Q: What does ωB97M-V//PBE0-D3(BJ) give for the gas-phase reaction SiH2 → SiH + H?
A: The BDE_298 is 324.1 kJ mol⁻¹, the reaction Gibbs energy, ΔrG, at T = 298 K and p = 1 bar is 293 kJ mol⁻¹, the reaction Gibbs energy, ΔrG, at T = 500 K and p = 1 bar is 271 kJ mol⁻¹ and the reaction Gibbs energy, ΔrG, at T = 700 K and p = 1 bar is 248 kJ mol⁻¹.

Q: What does B2GP-PLYP-D3(BJ)//ωB97X-D3(BJ) give for the gas-phase dissociation SiF3(OSiMe3) → SiF3 + OSiMe3 (remark: not checked against measurements)?
A: The bond dissociation energy (BDE) at 0 K is 6.31 eV.

Q: What does DFT-r2SCAN give for Cl at the Ir(111)/α-quartz SiO2(0001) coincidence interface with O-terminated SiO2 (solute at the most stable interstitial site, one per 0.83 nm², 13:4 coincidence cell, 13.9° rotation, SiO2 strained by -0.4% and -0.4%) (remark: not checked against measurements; an idealized interface, with no sites tried inside the SiO2; the partner has distorted)?
A: The impurity segregation energy with respect to the substitutional position in bulk Ir (negative = attractive) is -4.01 eV.

Task: estimate the harmonic transition-state theory on rev-vdW-DF2 result for the splitting of surface-bound HI into adsorbed hydrogen and iodine atoms on N/Ti-terminated TiN(100) (remark: this method missed its lab check on barriers; the saddle is mainly another motion than the bond's breaking).
Answer: log10(k_rev/s⁻¹) at 300 °C, per site at unit coverages 2.7 and log10 of the reactive uptake coefficient per gas-surface collision at T = 300 °C 0.0

Q: What does HSE06 (relaxed in HSE06) give for self-trapped holes (a peroxide at charge +2) in amorphous In-Ga-Zn oxide (In:Ga:Zn = 10:1:1) (on atoms within a few Å of an O site at the top of the valence band, originally bonded to Zn at 2.08 Å, In at 2.10 Å, In at 2.11 Å, In at 2.21 Å) (remark: a learned potential made the glass; not checked against measurements, and a related check on crystals missed; one site in one model)?
A: The effective electron correlation energy (U) is -1.00 eV.

Q: What does r2SCAN+rVV10 give for a surface Al atom (bonded to 6 Ni and 4 Al, and to Ga of the adsorbate; level with the adsorbate-free surface's top heavy atom) beside reacted GaEt3 (split into C4H10Ga (on Al and Ni) and C2H5 (on Al and Ni)) on pristine NiAl (110) facet (surface coverage 1.08 nm⁻²) (remark: other products may be lower)?
A: The minimum Al–Ni bond length is 2.46 Å, the max. Al-Ni bond distance is 2.54 Å, the shortest Al–Al bond is 2.84 Å, the longest Al-Al bond distance is 2.94 Å and the aluminum–gallium bond distance to the adsorbate is 2.82 Å.

Q: What does r2SCAN+rVV10 give for a parallel bilayer of WSi2N4 midway between AbBcBbA BcCaCcB and AbBcBbA CaAbAaC stacking (atomic planes listed from the bottom, A/B/C for anions and a/b/c for cations) (remark: not checked against measurements)?
A: The energy relative to AbBcBbA BcCaCcB stacking is 12.71 meV per unit cell and the spacing of the atomic planes bounding the van der Waals gap is 3.076 Å.

Task: estimate the dielectric-dependent range-separated hybrid r2SCAN result for the Mo monovacancy in 2% biaxially tensile-strained freestanding single-layer 2H-MoS2 (remark: such values missed their lab check).
Answer: trap level Et − Ev (+1/0) 0.12 eV, trap depth Ec − Et (+1/0) 2.12 eV, CTL (+1/0) w.r.t. vacuum -6.39 eV, trap level Et − Ev (0/−1) 1.16 eV, trap depth Ec − Et (0/−1) 1.08 eV and CTL (0/-1) w.r.t. vacuum -5.35 eV